Relaxed structures from a DFT study of the reaction SiH3Cl* → SiH3* + Cl* on Si-terminated tetragonal WSi2(112) precovered with 8.0 Cl per nm²

They can include metastable forms and reference structures, such as a clean host or a free molecule. Learned potentials proposed many of the starting structures, and made any amorphous part.

A slab (Cl10Si60W24), relaxed in rev-vdW-DF2 with the first 48 atoms held:
94
Lattice="12.8777 0 0 -3.2607 9.6582 0 0 0 27.5" pbc="T T F"
Si 3.079 3.092 6
Si 9.518 3.092 6
Si -0.154 6.311 6
Si 6.285 6.311 6
Si 3.051 9.531 6
Si 9.49 9.531 6
Si 5.51 2.3 6.67
Si 11.949 2.3 6.67
Si 2.276 5.519 6.67
Si 8.715 5.519 6.67
Si -0.957 8.739 6.67
Si 5.482 8.739 6.67
W 1.479 1.485 7.322
W 7.918 1.485 7.322
W 4.685 4.705 7.322
W 11.124 4.705 7.322
W 1.451 7.924 7.322
W 7.89 7.924 7.322
Si 3.887 0.671 7.973
Si 10.326 0.671 7.973
Si 0.654 3.89 7.973
Si 7.093 3.89 7.973
Si 3.86 7.109 7.973
Si 10.299 7.109 7.973
Si 3.085 3.098 8.643
Si 9.524 3.098 8.643
Si -0.148 6.317 8.643
Si 6.29 6.317 8.643
Si 3.057 9.537 8.643
Si 9.496 9.537 8.643
W 5.493 2.283 9.294
W 11.932 2.283 9.294
W 2.26 5.503 9.294
W 8.699 5.503 9.294
W -0.973 8.722 9.294
W 5.465 8.722 9.294
Si 1.462 1.468 9.946
Si 7.901 1.468 9.946
Si 4.668 4.688 9.946
Si 11.107 4.688 9.946
Si 1.435 7.907 9.946
Si 7.874 7.907 9.946
Si 3.893 0.676 10.616
Si 10.332 0.676 10.616
Si 0.66 3.896 10.616
Si 7.099 3.896 10.616
Si 3.866 7.115 10.616
Si 10.304 7.115 10.616
W -0.148 6.309 11.243
W 3.081 3.079 11.269
W 9.518 3.097 11.301
W 6.286 6.31 11.27
W 3.033 9.524 11.254
W 9.487 9.532 11.263
Si 5.523 2.282 11.867
Si 11.957 2.292 11.899
Si 2.244 5.53 11.912
Si -0.984 8.773 11.873
Si 8.707 5.498 11.98
Si 5.457 8.734 12.03
Si 11.144 4.75 12.649
Si 7.867 7.965 12.558
Si 4.662 4.654 12.747
Si 1.544 7.868 12.68
Si 7.908 1.44 12.835
Si 1.473 1.46 12.755
W 7.045 3.885 13.146
W 10.334 7.148 13.136
W 3.917 0.715 13.217
W 10.395 0.674 13.197
W 0.677 3.924 13.16
W 3.912 7.091 13.227
Si 9.796 2.966 13.823
Si 3.041 3.062 13.836
Si 3.076 9.547 13.849
Si 6.306 6.227 13.875
Si 9.514 9.466 13.851
Si -0.357 8.047 14.096
Si -0.544 2.127 14.538
Si 5.487 2.413 14.477
Si 2.502 5.391 14.534
Si -0.556 5.731 14.518
Si 8.514 6.796 14.727
Cl 8.483 3.788 15.327
Si 4.598 7.846 15.486
Cl 6.264 9.471 15.463
Cl -0.09 9.594 15.628
Cl -1.068 5.525 16.531
Cl -0.587 1.966 16.62
Cl 5.397 2.491 16.557
Cl 2.352 5.171 16.603
Cl 8.654 7.177 16.752
Cl 3.3 8.853 16.81
Cl 5.466 6.526 16.873
